PBEsol gives VAg2 in P6/mmm (remark: not the ground state; doubtful) an elastic constant C13 of 53.15 GPa, an elastic constant C33 of 384.1 GPa, an elastic constant C44 of 24.04 GPa, a Drude plasma energy (mean over directions) of 3.275 eV, a Drude plasma energy (in the basal plane) of 2.008 eV and a Drude plasma energy (along c) of 4.910 eV.
PBEsol predicts that PtBa₂H₄ in I4/mmm has an elastic constant C13 of 23.12 GPa, an elastic constant C33 of 61.11 GPa, an elastic constant C44 of 7.75 GPa, a Poisson's ratio (Hill average) of 0.332, a longitudinal speed of sound in a polycrystal of 2.945 km/s and a transverse speed of sound in a polycrystal of 1.477 km/s.
GFN1-xTB (tight binding) predicts that B₂NP in I4̄2d has an elastic constant C13 of 138.8 GPa, an elastic constant C33 of 442.6 GPa, an elastic constant C44 of 242.8 GPa, a Poisson's ratio (Hill average) of 0.171, a Vickers hardness (empirical estimate) of 30.98 GPa and a longitudinal speed of sound in a polycrystal of 12.74 km/s.
r2SCAN gives Al₂CuAgSe₄ in I4̄2m an elastic constant C13 of 55.02 GPa, an elastic constant C33 of 86.10 GPa, an elastic constant C44 of 29.31 GPa, a Poisson's ratio (Hill average) of 0.342, a longitudinal speed of sound in a polycrystal of 4.478 km/s and a transverse speed of sound in a polycrystal of 2.193 km/s.
r2SCAN gives Al₆InN₇ in R3m an elastic constant C13 of 83.93 GPa, an elastic constant C33 of 446.1 GPa, an elastic constant C44 of 91.10 GPa, a Poisson's ratio (Hill average) of 0.261, a Vickers hardness (empirical estimate) of 16.87 GPa and a longitudinal speed of sound in a polycrystal of 9.290 km/s.
PBEsol predicts that Zn₇MgS₆Se₂ in P3m1 has an elastic constant C13 of 43.28 GPa, an elastic constant C33 of 132.1 GPa, an elastic constant C44 of 24.31 GPa, a Poisson's ratio (Hill average) of 0.318, a longitudinal speed of sound in a polycrystal of 5.118 km/s and a transverse speed of sound in a polycrystal of 2.644 km/s.
PBEsol gives ZnPd₂Ti in I4/mmm an elastic constant C13 of 145.8 GPa, an elastic constant C33 of 258.2 GPa, an elastic constant C44 of 85.33 GPa, a Drude plasma energy (mean over directions) of 1.818 eV, a Drude plasma energy (in the basal plane) of 1.861 eV and a Drude plasma energy (along c) of 1.729 eV.
PBEsol gives RuCrNbTa in P4mm an elastic constant C13 of 157.6 GPa, an elastic constant C33 of 445.1 GPa, an elastic constant C44 of 69.48 GPa, a Poisson's ratio (Hill average) of 0.332, a longitudinal speed of sound in a polycrystal of 5.638 km/s and a transverse speed of sound in a polycrystal of 2.825 km/s.